At the HSE06 ΔSCF on r²SCAN+rVV10 geometries level, a C atom (in a molecule with no bond to the surface; bonded to 3 H and N; one of 4 alike) of intact adsorbed Mo(NtBu)2(NMe2)2 on α-Al2O3 (0001) (hydroxylated, bridging OH: 15.3 nm⁻²) (surface concentration Γ = 0.73 nm⁻²) (remark: its lab check passed, but had no case like this) shows a C 1s binding energy (referenced to the vacuum level of the adsorbate-free surface, calibrated to one measured line) of 289.91 eV.
According to r²SCAN ΔSCF on r²SCAN+rVV10 geometries, a C atom (in C2H6Al; bonded to 3 H and Al; C-Al 1.96 Å) of the adsorbed product of the step O-H* + AlMe3 → O-AlMe2* + CH4 on hydroxyl-terminated monoclinic HfO2 (-111) (terminal OH: 2.3 nm⁻², bridging OH: 2.3 nm⁻², H2O: 2.3 nm⁻²) (surface concentration Γ = 0.76 nm⁻²) (remark: its lab check passed, but had no case like this; the product may have lower forms) has a C 1s binding energy (referenced to the vacuum level of the adsorbate-free surface, calibrated to one measured line) of 288.04 eV.
At the r²SCAN ΔSCF on r²SCAN+rVV10 geometries level, a C atom (in C9H24N3Ti; bonded to 3 H and C; one of 3 alike) of the adsorbed product of the step O-H* + Ti(NEtMe)4 → O-Ti(NEtMe)3* + HNEtMe on hydroxylated anatase TiO2 (001) facet with 4.7 singly coordinated OH groups per nm² (surface concentration Γ = 0.78 nm⁻²) (remark: its lab check passed, but had no case like this; the real surface's full reconstruction is left out; the product may have lower forms) shows a C 1s binding energy (referenced to the vacuum level of the adsorbate-free surface, calibrated to one measured line) of 289.80 eV.
At the HSE06 ΔSCF on r²SCAN+rVV10 geometries level, a C atom (in C4H13MoN2O; bonded to 3 H and N; one of 4 alike) of the adsorbed product of the step O-Mo(NMe2)3* + H2O → O-Mo(NMe2)2(OH)* + HNMe2 (earlier: Mo(NMe2)4 binds at O-H and loses NMe2 as HNMe2) on α-cristobalite SiO2(101) with 4.9 single silanols per nm² (coverage 0.61 per nm²) (remark: its lab check passed, but had no case like this; not fully relaxed in its magnetic state; the product may have lower forms) shows a C 1s binding energy (referenced to the vacuum level of the adsorbate-free surface, calibrated to one measured line) of 291.06 eV.